Simulation summary

| Crystal | Symmetry | Theory | Remark | Bulk-to-shear modulus ratio | vl [km/s] | S-wave velocity VS [km/s] | vm [km/s] | Debye temp. [K] | Minimum lattice thermal conductivity [W/m·K] |
|---|---|---|---|---|---|---|---|---|---|
| Y2CuZn3 | Pmm2 | r²SCAN | metallic, and in good metals electrons carry most of the heat | 2.28 | 4.41 | 2.32 | 2.60 | 287 | 0.69 |
| BaV2F6 | P-31m | r2SCAN+U | - | 3.84 | 4.65 | 2.04 | 2.31 | 271 | 0.76 |
| Ni12SnGe3 | P4/mmm | r²SCAN | metallic, and in good metals electrons carry most of the heat | 2.17 | 5.93 | 3.17 | 3.54 | 468 | 1.3 |
| RhPd3Si2 | Pmc21 | r²SCAN | metallic, and in good metals electrons carry most of the heat | 3.47 | 5.31 | 2.42 | 2.73 | 339 | 0.98 |
| Sr2PN3 | Cmcm | r²SCAN | - | 1.79 | 6.50 | 3.68 | 4.10 | 493 | 1.3 |
| VW4Si3 | I4/mcm | r²SCAN | metallic, and in good metals electrons carry most of the heat | 1.92 | 6.01 | 3.33 | 3.71 | 459 | 1.2 |
| Bi2Cu2ZrO4S2 | I4/mmm | r²SCAN | - | 2.26 | 4.94 | 2.60 | 2.91 | 355 | 0.95 |
| C11H13CuNO6 | P21 | r2SCAN+rVV10 | - | 2.21 | 4.18 | 2.22 | 2.48 | 352 | 1.1 |